| Formula | System | Method | Remark | Result |
|---|---|---|---|---|
| the reaction Ti(N(CH3)2)2Cl2* → Ti(N(CH3)2)2Cl* + Cl* on Al-terminated γ-TiAl(110) precovered with 17.5 Al per nm² | 1.37 nm² cell | optB88-vdW//rev-vdW-DF2 | the same calculation in rev-vdW-DF2 missed its lab check on clean surfaces' barriers | activation barrier from the adsorbed reactant 0.23 eV; energy of the transition state relative to the gas-phase reactant -1.41 eV; energy of the transition state less that on the clean surface, both relative to the gas 0.43 eV |
| reaction AlH3(N(CH3)3)* → AlH3* + N(CH3)3* on Al/Ir-terminated IrAl(110) precovered with 6.8 Cl per nm² | cell cross-section 1.02 nm^2 | RPBE//rev-vdW-DF2 | it may split as it lands | activation barrier from the adsorbed reactant 0.36 eV |
| the reaction NiCp2* → Ni(cyclo[CCHCHCHCH])(Cp)* + H* on Al-terminated Ni2Al3(10-11) | - | r2SCAN+rVV10//rev-vdW-DF2 | the same calculation in rev-vdW-DF2 missed its lab check | activation barrier from the adsorbed reactant 1.42 eV; energy of the transition state relative to the gas-phase reactant -0.18 eV |
| reaction Ru(EtCp)2* → Ru(cyclo[C(CH2CH3)CCHCHCH])(EtCp)* + H* on Ru(10-15) precovered with 5.9 CO per nm² | cell cross-section 1.69 nm^2 | rev-vdW-DF2 | this method missed its lab check on clean surfaces' barriers; an adsorbate's ring lies on the surface, and has nearly left its metal; the barrier may be too low, as DFT didn't follow the whole path | activation barrier from the adsorbed reactant 0.16 eV |